Calculated properties

## Sr₃In₂As₄ (C2/m)
GGA-PBEsol results
formation energy from the elements: -0.80 eV atom⁻¹

## (112̄0)-oriented CdZn₄S₂Se₃ surface (R3m), slab thickness = 6.0 Å
PET-OMat-S (machine-learned potential) results
surface energy: 0.34 J m-2

## Cd4Hg3ZnS8 (Pm), neutral Hg-on-Cd antisite (site 3 of 4), 32-atom cell, from the pure elements
MACE-MPA-0 (machine-learned potential) results
formation energy: 1.03 eV

## ordered Sr₀.₃₇₅Ca₀.₆₂₅ (R3̄m)
MACE-MPA-0 (machine-learned potential) results
lowest zone-center optical phonon frequency (negative if imaginary): 17.60 1/cm

## Nb₅Ru₃ (Cmmm)
MS-PBEl results
remark: doubtful: it includes the strain energy of another functional's geometry
formation energy from the elements: -0.28 eV atom⁻¹

## Rb₃Bi, film with its surfaces parallel to the (110) planes, t ≈ 10 Å, outermost Rb atoms replaced with Na
HSE06 hybrid DFT results
DOS within ~0.2 eV of EF: 0.507 states/eV per atom

## Sr₂Ni₆Sn (C2/m)
HSE06 hybrid DFT results
formation energy from the elements: 0.04 eV atom⁻¹

## Na2Li2RuO4 (C2/m), Pb substituting for Li, 1 in 6
HSE06 hybrid DFT results
remark: not the ground state
calculated highest occupied to lowest unoccupied eigenvalue gap: 0.606 eV
net spin magnetisation per cell: 5 Bohr magnetons
largest atomic spin magnetic moment: 1.315 Bohr magnetons

## Mg₂Zn₃Se₂Te₃ (Cm), Cu_Zn (site 1 of 3), 1/9 substitution
HSE06 hybrid DFT results
ΔE_sub: 1.44 eV

## TaPt3Se8 (P-3m1), neutral Pt vacancy (site 1 of 2), 36-atom cell
optB88-vdW results
DOS within ~0.4 eV of EF: 0.456 states/eV per atom

## TiNi₇ (P6̄m2)
GGA-PBEsol results
lattice constant a: 4.977 angstrom
unit cell dimension c: 4.037 angstrom

## Cu₂FeSiSe₄ (Fmm2)
HSE06 hybrid DFT results
calculated maximum gap around the Fermi energy: 1.827 eV
calculated highest occupied to lowest unoccupied eigenvalue gap: 1.827 eV
largest atomic spin magnetic moment: 3.457 Bohr magnetons

## RuSi₄P₄ (P1), As_P (site 4 of 4), 1/24 substitution
GGA-PBEsol results
remark: doubtful: the cell isn't fully relaxed
ΔE_sub: 0.54 eV

## Sc2IrCoGa4 (Amm2)
BLYP results
remark: doubtful: it includes the strain energy of another functional's geometry
formation energy from the elements: -0.52 eV atom⁻¹

## (111)-oriented CdO surface (Pm3̄n), slab thickness = 5.4 Å
BLYP results
IP: 5.41 eV

## Mg₇In₂ (P3̄1m), Oᵢ×, 27-atom simulation cell, In-rich chemical potentials
r2SCAN meta-GGA results
formation energy: -4.85 eV

## ScZr2Zn6 (P6/mmm), (10-10) surface, 12.8 Å film
PET-MAD-S 1.6 (machine-learned potential) results
surface energy: 1.77 J m-2

## CsCuBr3 (I4/mmm)
GGA-PBEsol results
formation energy from the elements: -1.08 eV atom⁻¹

## (001)-oriented Sn₃AsTe₂ surface (C2/m), slab thickness = 6.6 Å
HSE06 hybrid DFT results
DOS within ~0.2 eV of EF: 0.309 states/eV per atom

## Mn₂CoPtNi₈ (P2/m)
AM05 results
remark: doubtful: it includes the strain energy of another functional's geometry
formation energy from the elements: -0.03 eV atom⁻¹

## Zr6Ga2Al, (10-10) film, about 13 Å thick (on the ordered crystal's own axes), with Si for the outermost Ga
DFT-LDA results
DOS within ~0.2 eV of EF: 1.251 states/eV per atom

## Ni2AuZn (Pmmn), (100) surface, 10.6 Å film
r2SCAN meta-GGA results
⟨dNN⟩: 2.527 angstrom
distance between the top and bottom atomic planes of the slab: 8.723 angstrom
shortest interatomic distance: 2.488 angstrom

## Cd3Se2Te (P31m), Al substituting for Cd (next to 4 Se), 1 in 18
HSE06 hybrid DFT results
calculated maximum gap around the Fermi energy: 1.162 eV
calculated highest occupied to lowest unoccupied eigenvalue gap: 0.000 eV

## YAlCO (P63mc), (11-20) surface, 5.1 Å film
r2SCAN meta-GGA results
surface energy: 1.93 J m-2